DFT results

When CsKPbBr₄ (I4mm) is calculated with r²SCAN+rVV10, the mean electron effective mass is 0.36 electron masses.
When Tl4CaMn3F12 (Im-3m) is calculated with r²SCAN+U, the mean electron effective mass is 0.52 electron masses.
When PtC10N2H8Cl2F2 (P-1) is calculated with r²SCAN+rVV10, the mean electron effective mass is 3.10 electron masses.
We ran r²SCAN+rVV10 on C₁₅H₁₂N₂O₃ (P2₁) and found that its mean electron effective mass is 7.70 electron masses.
When AgRuCl₆ (R3̄) is calculated with r2SCAN, the mean electron effective mass is 1.90 electron masses.
We ran r²SCAN+rVV10 on Rb₂LiDyCl₆ (P2₁/c) and found that its mean electron effective mass is 2.00 electron masses.
We ran r²SCAN+rVV10 on C8H6N4OS (P-1) and found that its mean electron effective mass is 4.60 electron masses.
When O3-NiO₂ is calculated with r²SCAN+U+rVV10, the mean electron effective mass is 0.94 electron masses.